## Pd2Al3 in P-3m1, trigonal, free-standing (10-10) slab, 0.8 nm thick,, 7 atomic planes, top and bottom surfaces terminated by aluminum
PBEsol on rescaled r2SCAN geometries results
remark: not checked against measurements
energy ΔE above the bulk crystal at T = 0 K with Al metal as the reservoir for atoms in excess of stoichiometry: 0.367 eV atom⁻¹
excess energy normalised by nominal surface area (T = 0 K, extra atoms referred to aluminum metal): 1.49 J/m²